DFT results

PBEsol on HSE06 geometries run on 4H-silicon carbide, P_Si–P_C complex, 4H polytype, charge +1, spin 1/2, on the hexagonal site of C and the quasi-cubic site of Si, about Cs symmetry, nucleus: P with 3 C at 1.79 to 1.80 Å and 1 P at 2.20 Å, part of the defect and with the most spin (remark: this charge is never the stable one) finished: local spin population from Voronoi analysis = 0.214 electrons
RPBE run on Mo diffusion along the Rh(111)/Ti-terminated TiN(111) coincidence interface, matched at 16:13 surface cells, rotated by 13.9°, TiN strained by -0.4% and -0.4% (remark: the same calculation in r2SCAN missed its lab check; an idealized interface; metastable, as the host can rebuild around the defect) finished: diffusion barrier of the Mo_RhV_Rh pair along [-101] = 2.13 eV, diffusion barrier of the Mo_RhV_Rh pair along [1-21] = 2.13 eV
r2SCAN+rVV10 run on hydroxylated α-Al2O3(0001), with 15.3 bridging OH per nm², after replacing 10.2 OH per nm² by Br, 1.37 nm² cell (remark: a rebuilt layer, which a real surface needn't reach; from a provisional projection) finished: bond-averaged Br-Al ICOHP for added Br atoms with Al coordination number 1 = -6.56 eV, mean Br-Al bond order (ICOBI) for added Br bonded to 1 Al = 0.90
rev-vdW-DF2 run on Hf(NH2)(HF)F2 adsorbed on the Hf/N termination of HfN(100) (remark: some starts fell apart, so it may be short-lived) finished: d_min(Hf–N), adsorbate Hf to surface N = 2.08 Å, shortest bond between an Hf atom of the adsorbate and an Hf atom of the surface = 3.02 Å, d_min(F–Hf), adsorbate F to surface Hf = 2.16 Å, d_min(N–Hf), adsorbate N to surface Hf = 2.34 Å, longest Hf–F bond in the adsorbed species = 2.36 Å, F-H bond length of the adsorbed species = 0.97 Å
rev-vdW-DF2 run on single Cl atom on NiAl(110) (Al/Ni termination) with 3.2 preadsorbed CH3CH(CH2)CH3 per nm², 0.94 nm² cell finished: d_min(Cl–Al), adsorbate Cl to surface Al = 2.31 Å, d_min(Cl–Ni), adsorbate Cl to surface Ni = 2.52 Å
ωB97M-V/SMD//B3LYP-D4 run on the second intermediate in the aqueous oxidation of the Si-Si bond of Si(OH)3-SiH2CH3 (a cluster model of carbon-doped silicon) by peracetic acid, 3 further explicit waters, etchant at 1 mol/L, multistep oxidation; at this point: adduct finished: Wiberg bond index (WBI) for the Si-Si bond to the departing group = 0.85, IAO partial charge of the central Si = 1.49 e, IAO atomic charge on the departing Si atom = 0.53 e
rev-vdW-DF2 run on Pd_3 on a bare (110)-oriented rutile TiO2 substrate, lowest form found, unreacted with the surface (remark: the same calculation in r2SCAN+rVV10 missed its lab check; depends on the slab's thickness) finished: island binding energy per atom with respect to well-separated adatoms (> 0 if bound) = 0.60 eV, binding energy of one atom to the rest of the adsorbed cluster, relative to an isolated adatom (positive if bound) = 1.09 eV, excess energy per atom relative to the bulk metal = 1.75 eV, mean adsorption energy per atom relative to free atoms (positive = exothermic) = 2.27 eV
DFT (r2SCAN) run on a-InZnO (In:Zn = 1:1), O atom (bonded to 2 In and 2 Zn; 3.59 Å from the defect) at an O vacancy holding one H (charge +1; as H on metal; the missing O was bonded to 3 In and 1 Zn; nearest metals Zn at 1.8 Å, In at 2.2 Å, In at 2.3 Å, In at 2.8 Å and In at 2.9 Å) (remark: such values missed their lab check; a learned potential made the glass) finished: ¹⁷O quadrupolar coupling constant C_Q = 1.67 MHz, EFG asymmetry parameter η = 0.81
r2SCAN+rVV10 run on bixbyite-structure In2O3(111) surface hydroxylated with 3.4 bridge-bonded OH per nm², reaction O-H* + ZrCp(NMe2)3 → O-Zr(C5H5)(NMe2)2* + HNMe2 (first ligand exchange), 1.78 nm² cell finished: Zr-O bond length of the newly formed bond in the product = 2.01 Å
DFT (r2SCAN) run on rhombohedral lanthanum aluminate, In_La (remark: this charge state isn't settled) finished: net atomic charge of In from Bader analysis, defect charge state +2 = 1.97 e
r2SCAN+rVV10 run on GaAs(110) slab, initially bare, with H surface coverage of 4.4 atoms per square nanometre, 1.35 nm² cell finished: mean net atomic charge (Bader) of added H with 1 As neighbors = -0.22 e, mean H-As bond length for added H bonded to 1 As = 1.511 Å
DFT-PBEsol run on perovskite BaZrO3 with 1 Zr replaced by C in a supercell of 8 formula units, stress-free, space group Cm, pseudocubic axes a ≤ b ≤ c (remark: not checked against measurements; includes local shifts around the defects) finished: avg. Zr polar shift ∥ a = 0.061 Å, average b-axis polar displacement of zirconium atoms = 0.045 Å, polar displacement parallel to c averaged over zirconium sites = 0.045 Å